Computed values

Crystal & Space group & Case & Theory & Median free path ℓ of the phonons that carry heat [nm] & Median phonon group velocity (heat-carrying modes) [km/s] & Median relaxation time τ of the heat carriers [ps] \\
\hline
CdSc$_{2}$S$_{4}$ & Fd-3m & at 600 K & r2SCAN & 48 & 2.6 & 15 \\
Ba$_{2}$HfSnO$_{6}$ & Fm-3m & at 300 K & r2SCAN & 19 & 2.9 & 9.0 \\
coesite (silica) & - & at 300 K & r2SCAN & 35 & 3.7 & 9.6 \\
SrMnSn & P4/nmm & at 600 K & r2SCAN & 14 & 2.0 & 6.8 \\
BaFe(SeO$_{4}$)$_{2}$ & P-1 & at 600 K & r²SCAN+U & 4.9 & 2.3 & 1.8 \\
NiPtO$_{4}$ & Cmmm & at 600 K & r²SCAN+U & 25 & 3.3 & 7.5 \\
Ca$_{3}$SF$_{3}$ & R-3 & at 600 K & r2SCAN & 9.8 & 3.4 & 2.6 \\
Pr$_{2}$Sn$_{2}$O$_{7}$ (praseodymium stannate) & Fd-3m & at 600 K & r2SCAN & 46 & 3.4 & 9.9 \\
Rb$_{2}$TiTeO$_{6}$ & R3 & at 300 K & r2SCAN & 23 & 2.7 & 8.2 \\
NdPS & Pnma & at 300 K & r2SCAN & 38 & 2.7 & 14 \\
PbFCl-type lanthanum fluorosulfide & - & at 300 K & r2SCAN & 20 & 2.6 & 6.9 \\
Ca2ZnSbAs & P21/m & at 300 K & r²SCAN+rVV10 & 21 & 2.1 & 10 \\
CdInAsS & R3m & at 600 K & r²SCAN+rVV10 & 66 & 2.0 & 29 \\
AgFe(CO$_{3}$)$_{2}$ & R-3 & at 600 K & r²SCAN+U & 6.7 & 2.6 & 2.7 \\
In$_{2}$Ti$_{2}$O$_{7}$ & C2/m & at 300 K & r2SCAN & 47 & 2.9 & 13 \\
Ba$_{3}$Sc$_{2}$F$_{12}$ & P4/mbm & at 300 K & r2SCAN & 13 & 2.2 & 5.4 \\
CaMg$_{5}$Bi$_{4}$ & P-3m1 & at 300 K & r²SCAN+rVV10 & 13 & 1.6 & 9.2 \\
MgInAlTe$_{4}$ & I-4 & at 600 K & r²SCAN+rVV10 & 34 & 1.6 & 19 \\
CuO (cupric oxide) & P4$_{2}$/mmc & at 600 K & r2SCAN & 35 & 4.2 & 7.7 \\
Sr$_{3}$Ge$_{2}$B$_{6}$O$_{16}$ & P-1 & at 600 K & r2SCAN & 11 & 3.1 & 3.3 \\
αII-vanadyl phosphate & - & at 300 K & r²SCAN+rVV10 & 38 & 3.4 & 9.5 \\
PbSnTe$_{2}$ & R-3m & at 300 K & r²SCAN+rVV10 & 3.0 & 1.5 & 2.2 \\
VO$_{2}$ (vanadium dioxide) & C2/m & at 600 K & r²SCAN+U & 16 & 3.9 & 3.3 \\
Ba$_{2}$PtTiO$_{6}$ & Fm-3m & at 600 K & r2SCAN & 18 & 3.2 & 4.6 \\